AgAuNi2Pd2Sn2 [P3m1], 2 + 2 superlattice
functional: DFT-LDA
remark: doubtful: it includes the strain energy of another functional's geometry
formation energy: 0.0 eV per atom

ordered GaSe0.5S0.5, sheet, two layers, turned 180°, S over a hollow
functional: r²SCAN+rVV10
remark: doubtful
electron affinity: 3.7 eV

CdHgZn2S2Se2 [P3m1], 2 + 2 superlattice
functional: DFT (r2SCAN)
hole mass (harmonic mean over directions): 0.344 m_e

GeSe2 (germanium diselenide), sheet, two layers, parallel, Se over a deeper Se
functional: r²SCAN+D3(BJ)
binding energy of the two layers: 0.305 J/m²

Y2PtAuZn2 [P4mm], 1 + 1 superlattice
functional: r²SCAN+rVV10
density of states within about 0.4 eV of the Fermi level: 0.340 states/eV per atom

TiVO4 [P-42_1m], 2 + 2 superlattice
functional: DFT (PBEsol)
density of states within about 0.4 eV of the Fermi level: 0.395 states/eV per atom
spin polarisation near the Fermi level: 81.05 %
largest spin moment on one atom: 0.925 μB

MnNiSTe [P3m1]
functional: DFT (PBE)
remark: doubtful
formation energy: -0.2 eV per atom

GeSb2STe3, sheet
functional: rev-vdW-DF2
formation energy: -0.1 eV per atom

ordered Mg0.5Zn0.5Se [Pca2_1], 2 + 2 superlattice
functional: DFT (PBEsol)
volume: 24 Å³ per atom

PtPdGe2 [Pmc2_1]
functional: DFT (PBE)
formation energy: -0.5 eV per atom

Al3Ga3P2As2Sb2 [Pm], 1 + 1 superlattice
functional: DFT (PBE)
remark: doubtful: so small a gap may close between the k-points
calculated band gap: 0.1 eV

Sb2SSeTe, sheet
functional: HSE03
remark: doubtful
ionization energy: 6.0 eV

ordered InSe0.5S0.5, sheet, two layers, turned 180°, Se over S
functional: DFT-LDA
remark: doubtful
electron affinity: 5.2 eV

Pt2NiPdGe4 [Pm], 2 + 2 superlattice
functional: PET-OMat-S (machine-learned potential)
formation energy: -0.4 eV per atom

HfTiGe2Si2 [P2], 2 + 2 superlattice
functional: DFT (PBE)
density: 7.346 g/cm³
mean distance to the nearest neighbour: 2.617 Å
lattice constant a: 6.192 Å
lattice constant b: 5.043 Å
lattice constant c: 6.196 Å
β of the conventional cell: 91.57 °

Sr4TeSe3 [Pm-3m]
functional: DFT (PBE)
formation energy: -2.0 eV per atom

InS, sheet
functional: PBE+D3(BJ)
formation energy: -0.5 eV per atom

CsKNa2Au4 [Pmmm], 2 + 2 superlattice
functional: DFT (PBE)
mean distance from K to its 14 nearest neighbours: 3.669 Å

ordered Hf0.5Zr0.5Co2 [F-43m], 1 + 1 superlattice
functional: DFT-LDA
formation energy: -0.4 eV per atom

CoNi2Cu3 [P3m1]
functional: MACE-MPA-0 (machine-learned potential)
formation energy: 0.0 eV per atom

ordered Sn0.25Ge0.75Se [Cm]
functional: DFT (PBEsol)
density: 5.899 g/cm³
mean distance to the nearest neighbour: 2.695 Å
lattice constant a: 7.036 Å
lattice constant b: 3.983 Å
lattice constant c: 13.35 Å
β of the conventional cell: 100.8 °

SrO2 (strontium peroxide) [Cmcm]
functional: PBE+D3
calculated band gap: 2.6 eV

α-ferrous sulfate
functional: PBE+U
calculated band gap: 2.4 eV

PtAu [P-6m2]
functional: PET-OMat-S (machine-learned potential)
volume: 17 Å³ per atom

GaTe (gallium telluride), sheet
functional: r²SCAN+rVV10
calculated band gap: 1.8 eV

KLiTaNbO6 [R3], 1 + 1 superlattice
functional: DFT (PBEsol)
volume: 12 Å³ per atom

AlW2 [Fmmm]
functional: PET-OMat-S (machine-learned potential)
formation energy: 0.0 eV per atom

Ta2MoWN4 [P-6m2], 2 + 2 superlattice
functional: DFT-LDA
calculated band gap: 0.0 eV

HfZrO4 [P-4m2]
functional: GLLB-SC
electron effective mass: 1.10 electron masses

Fe2PdPtNi4 [Pm], 2 + 2 superlattice
functional: DFT (PBEsol)
magnetic moment: 1.1 μB per atom

NaLiSb2Se4 [Pmm2], 1 + 1 superlattice
functional: DFT (r2SCAN)
formation energy: -0.7 eV per atom

FeNiSeTe [P3m1], 1 + 1 superlattice
functional: DFT (PBE)
magnetic moment: 0.5 μB per atom